Simulation summary

Q: What does DD-r2SCAN give for interstitial Co in α-Al2O3 in R-3c (in its lowest form at each charge) (remark: not checked against measurements)?
A: The charge-state +3 relaxation volume, Fermi level pinned to the valence band edge is 12.1 Å^3, the ΔV_rel (q = +3, E_F = E_C) is 36.2 Å^3, the linear strain dependence of the formation energy under in-plane biaxial tension on (001), defect charge +3, Fermi level pinned at the valence band edge is 112 meV/% and the dE^f/dε under [100] uniaxial tension, charge state +3, E_F = E_V is 39 meV/%.

Q: What does transition-state theory on ωB97M-V//PBE0-D3(BJ) give for the gas-phase reaction CoF2 + H2 → CoHF + HF (remark: not checked against measurements; the saddle lies below the separated products; oxidative addition wasn't searched)?
A: The log10(k_obs/s⁻¹) under pseudo-first-order conditions, 100 Pa co-reactant, 200 °C is -5.0, the log10(k_obs/s⁻¹) under pseudo-first-order conditions, 100 Pa co-reactant, 300 °C is -3.2 and the log10(k_obs/s⁻¹) under pseudo-first-order conditions, 100 Pa co-reactant, 400 °C is -2.0.

Q: What does PBE0-D3(BJ)//ωB97X-D3(BJ) give for the gas-phase abstraction Ru(EtCp)(dmpd) + H → Ru(cyclo[C(CH2CH2)CHCHCHCH])(dmpd) + H2 (dmpd: 2,4-dimethylpentadienyl) (remark: the same calculation in ωB97M-V missed its lab check on activation energies; the saddle lies below the separated products)?
A: The enthalpy of the doublet transition state relative to the separated reactants at 298 K is 24.7 kJ mol⁻¹.

Q: What does r2SCAN+rVV10 on rescaled rev-vdW-DF2 geometries give for Ru(10-10) with one Ru atom 3.0 Å below the surface replaced by B (remark: the same calculation in rev-vdW-DF2 missed its lab check on pure metals)?
A: The formation energy of substitutional B at the Ru site relative to BH3(g) − 3/2 H2(g) and Ru(s) is 1.09 eV and the E_seg (vs. equivalent site 4.6 Å deep, negative when this site is preferred) is 0.04 eV.

Q: What does DFT-PBEsol give for Pd segregant at the coincidence interface between Cu(111) and β-Si3N4(0001) (one solute atom per 0.50 nm², matched at 9:1 surface cells, rotated by 0°, Si3N4 strained by -0.3% and -0.3%) (remark: the same calculation in r2SCAN missed its lab check; an idealized interface, with no sites tried inside the Si3N4; the conductor would break within itself first; the fracture surfaces are metastable)?
A: The Rice-Wang embrittlement energy per solute atom, signed negative for embrittlers and positive for cohesion enhancers, solute ending up on the Cu fracture surface is 0.04 eV.

Task: estimate the LAK result for hexagonal Al3CZr5 in #193 (r2SCAN structure).
Answer: ⟨v_F⟩ 3.95 ×10⁵ m/s

Task: estimate the r2SCAN+rVV10 on r2SCAN geometries result for a single Na interstitial in densified amorphous SiO2 (charge +1, mean over cells) (remark: not checked against measurements; the glass is a bond-switching model).
Answer: E_m (10 Å, from lowest-energy site) 0.96 eV

Q: What does a collision-limit estimate on ωB97M-V//PBE0-D3(BJ) give for the gas-phase reaction SeH(OEt) → SeH + OEt (remark: not checked against measurements)?
A: The log10(k∞,max/s⁻¹) at 200 °C is -4.8, the log10(k∞,max/s⁻¹) at 300 °C is -0.8 and the log10(k∞,max/s⁻¹) at 400 °C is 2.0.

Task: estimate the B3LYP-D4/C-PCM with no outer waters result for the aqueous species HNO2 (singlet, protonated at O; ligand, in any protonation state: nitrite).
Answer: largest harmonic wavenumber 3671 1/cm

Q: What does r2SCAN+rVV10 give for the band of the O-H stretch of hydrogen-bonded OH bonded to Si (the 3rd highest in wavenumber of 3 such; one mode per cell) at the reacting site before the step O-H* + SiMe3Cl → O-SiMe3* + HCl on a-SiO2 with 4.1 surface OH sites per nm² (1.5 nm² cell) (remark: such values missed their lab check in r2SCAN+rVV10; one small patch, and a learned potential made the glass; rough for a hydrogen-bonded group)?
A: The Morse estimate of the anharmonic vibrational wave number is 3273 1/cm.

Q: What does DFT (r2SCAN) give for an O atom (bonded to 3 In and 1 Zn; 2.77 Å from the defect) at interstitial H (charge -1; as H on metal; nearest metals In at 1.9 Å, In at 1.9 Å, Zn at 3.5 Å, Zn at 3.5 Å and In at 3.6 Å) in amorphous 4:2:3 indium-gallium-zinc oxide (remark: such values missed their lab check; a learned potential made the glass; usually not the lowest form at this charge; includes a lasting rearrangement of the glass)?
A: The C_Q(¹⁷O) is 4.16 MHz and the EFG asymmetry parameter η is 0.18.

Q: What does ωB97M-V//ωB97X-D3(BJ) give for the gas-phase protolysis MoF6 + (CH3)3CNH2 → Mo((CH3)3CNH)F5 + HF (remark: this method missed its lab check on transition metals' reaction enthalpies)?
A: The heat of reaction ΔH at 298 K is 5.7 kJ mol⁻¹, the ΔG of reaction at 100 °C and 1 bar is 12.6 kJ mol⁻¹, the ΔG of reaction at 200 °C and 1 bar is 14.9 kJ mol⁻¹, the ΔG of reaction at 300 °C and 1 bar is 17.1 kJ mol⁻¹ and the ΔG of reaction at 400 °C and 1 bar is 19.2 kJ mol⁻¹.

Task: estimate the detailed balance with unit sticking on optB88-vdW//rev-vdW-DF2 result for Zn(iPr-amd)(C2H5) adsorbed on Co(0001) (iPr-amd: N,N'-diisopropylacetamidinate) (remark: the same calculation in rev-vdW-DF2 missed its lab check on binding energies).
Answer: log10 k_des(200 °C) in s⁻¹ -4.4, log10 k_des(300 °C) in s⁻¹ 0.0 and log10 k_des(400 °C) in s⁻¹ 3.0

Task: estimate the hybrid DFT (HSE06) result for an interstitial palladium atom (Pd_i) in monoclinic HfO2 (in the lowest form on its migration path) (remark: not checked against measurements).
Answer: lowest principal value of the force dipole tensor at defect charge q = +2, Fermi level at the top of the valence band (positive when it dilates the crystal) 7.4 eV, P_2 (principal elastic dipole components ordered P_1 ≤ P_2 ≤ P_3, positive = expansive), q = +2, E_F = E_VBM 16.2 eV and largest principal elastic dipole component, q = +2, Fermi level referenced to and set at the VBM (positive sign for lattice dilation) 17.8 eV

Q: What does PBE0-D3(BJ)//ωB97X-D3(BJ) give for the GaBr2 + F⁻ channel of DEA to gaseous GaFBr2 (remark: not checked against measurements)?
A: The thermochemical threshold at 0 K is 1.71 eV.

Task: estimate the HSE06 on r2SCAN+rVV10 geometries result for Ce:Hf0.5Zr0.5O2 in the antipolar Pbca phase, 6.25 cation% Ce (clamped to the polar phase's (001) plane at -3% biaxial strain, in its own lowest orientation, one quasi-random Hf15Zr15Ce2O64 cell) (remark: not checked against measurements).
Answer: highest occupied level relative to that of the polar Pca2_1 film, aligned at the anions -0.20 eV and CBM relative to the polar Pca21 film's CBM, anion-aligned -0.14 eV